1. MnAlIrO6 (space group P-31c): r2SCAN+U rms displacement along one axis at 0 K (Mn) 0.035 Å, rms displacement along one axis at 0 K (Al) 0.044 Å, rms displacement along one axis at 0 K (Ir) 0.024 Å, rms displacement along one axis at 0 K (O) 0.051 Å
2. NiTe6O13 (space group R-3, No. 148): r2SCAN+U rms displacement along one axis at 0 K (Ni) 0.042 Å, rms displacement along one axis at 0 K (Te) 0.035 Å, rms displacement along one axis at 0 K (O) 0.061 Å
3. K2B2S7 (space group C2/c, No. 15): r2SCAN meta-GGA rms displacement along one axis at 0 K (K) 0.070 Å, rms displacement along one axis at 0 K (B) 0.062 Å, rms displacement along one axis at 0 K (S) 0.058 Å
4. ZrPbO4 (space group I41md, No. 109): r2SCAN meta-GGA rms displacement along one axis at 0 K (Pb) 0.028 Å, rms displacement along one axis at 0 K (Zr) 0.035 Å, rms displacement along one axis at 0 K (O) 0.058 Å
5. TmCuB5O10 (space group Ibam): r2SCAN meta-GGA rms displacement along one axis at 0 K (Tm) 0.030 Å, rms displacement along one axis at 0 K (Cu) 0.041 Å, rms displacement along one axis at 0 K (B) 0.051 Å, rms displacement along one axis at 0 K (O) 0.056 Å
6. FeBa12Si3S20 (space group Pm, No. 6): r2SCAN+rVV10 rms displacement along one axis at 0 K (Ba) 0.041 Å, rms displacement along one axis at 0 K (Fe) 0.044 Å, rms displacement along one axis at 0 K (Si) 0.047 Å, rms displacement along one axis at 0 K (S) 0.057 Å
7. stillwellite-type barium borophosphate: r2SCAN meta-GGA rms displacement along one axis at 0 K (Ba) 0.037 Å, rms displacement along one axis at 0 K (B) 0.051 Å, rms displacement along one axis at 0 K (P) 0.041 Å, rms displacement along one axis at 0 K (O) 0.059 Å
8. VAlGd3S7 (space group P63, No. 173): r2SCAN meta-GGA rms displacement along one axis at 0 K (Gd) 0.036 Å, rms displacement along one axis at 0 K (Al) 0.050 Å, rms displacement along one axis at 0 K (V) 0.043 Å, rms displacement along one axis at 0 K (S) 0.050 Å
9. CrB-type vanadium monoboride: r2SCAN meta-GGA rms displacement along one axis at 0 K (V) 0.033 Å, rms displacement along one axis at 0 K (B) 0.051 Å
10. Ni5O6 (space group C2/m, No. 12): r2SCAN+U rms displacement along one axis at 0 K (Ni) 0.037 Å, rms displacement along one axis at 0 K (O) 0.052 Å
11. AlHg2AgS4 (space group I-42m, No. 121): r2SCAN meta-GGA rms displacement along one axis at 0 K (Ag) 0.057 Å, rms displacement along one axis at 0 K (Hg) 0.048 Å, rms displacement along one axis at 0 K (Al) 0.053 Å, rms displacement along one axis at 0 K (S) 0.054 Å
12. CrCu6O8 (space group Pm-3, No. 200): r2SCAN+U rms displacement along one axis at 0 K (Cu) 0.039 Å, rms displacement along one axis at 0 K (Cr) 0.039 Å, rms displacement along one axis at 0 K (O) 0.054 Å
13. EuLi2K5F10 (space group Pnma, No. 62): r2SCAN meta-GGA rms displacement along one axis at 0 K (K) 0.060 Å, rms displacement along one axis at 0 K (Li) 0.077 Å, rms displacement along one axis at 0 K (Eu) 0.034 Å, rms displacement along one axis at 0 K (F) 0.069 Å
14. InY2SbO7 (space group Imma, No. 74): r2SCAN meta-GGA rms displacement along one axis at 0 K (Y) 0.039 Å, rms displacement along one axis at 0 K (In) 0.031 Å, rms displacement along one axis at 0 K (Sb) 0.027 Å, rms displacement along one axis at 0 K (O) 0.056 Å
15. In2Se5 (space group I4/m, No. 87): r2SCAN+rVV10 rms displacement along one axis at 0 K (In) 0.044 Å, rms displacement along one axis at 0 K (Se) 0.046 Å
16. potassium hexafluorouranate(IV) (K2UF6) (space group P-62m, No. 189): r2SCAN+U rms displacement along one axis at 0 K (K) 0.059 Å, rms displacement along one axis at 0 K (U) 0.029 Å, rms displacement along one axis at 0 K (F) 0.064 Å
17. AuRbO (space group I4/mmm, No. 139): r2SCAN meta-GGA rms displacement along one axis at 0 K (Rb) 0.051 Å, rms displacement along one axis at 0 K (Au) 0.037 Å, rms displacement along one axis at 0 K (O) 0.062 Å
18. ilmenite-type MgNaCl3: r2SCAN meta-GGA rms displacement along one axis at 0 K (Na) 0.074 Å, rms displacement along one axis at 0 K (Mg) 0.061 Å, rms displacement along one axis at 0 K (Cl) 0.061 Å
19. tetragonal copper chromite (space group I41/amd, No. 141): r2SCAN+U rms displacement along one axis at 0 K (Cu) 0.048 Å, rms displacement along one axis at 0 K (Cr) 0.036 Å, rms displacement along one axis at 0 K (O) 0.050 Å
20. RuCoBi2O8 (space group Cmmm, No. 65): r2SCAN+U rms displacement along one axis at 0 K (Bi) 0.028 Å, rms displacement along one axis at 0 K (Co) 0.040 Å, rms displacement along one axis at 0 K (Ru) 0.030 Å, rms displacement along one axis at 0 K (O) 0.058 Å
21. Au2Ca (space group Imma, No. 74): r2SCAN meta-GGA rms displacement along one axis at 0 K (Ca) 0.056 Å, rms displacement along one axis at 0 K (Au) 0.040 Å
22. CeLi3Sb2 (space group P-3m1, No. 164): r2SCAN meta-GGA rms displacement along one axis at 0 K (Li) 0.097 Å, rms displacement along one axis at 0 K (Ce) 0.037 Å, rms displacement along one axis at 0 K (Sb) 0.039 Å
23. NiSrGe2 (space group Cmcm, No. 63): r2SCAN meta-GGA rms displacement along one axis at 0 K (Sr) 0.041 Å, rms displacement along one axis at 0 K (Ni) 0.045 Å, rms displacement along one axis at 0 K (Ge) 0.043 Å
24. SrLaCuS3 (space group Pnma): r2SCAN meta-GGA rms displacement along one axis at 0 K (Sr) 0.043 Å, rms displacement along one axis at 0 K (La) 0.036 Å, rms displacement along one axis at 0 K (Cu) 0.051 Å, rms displacement along one axis at 0 K (S) 0.051 Å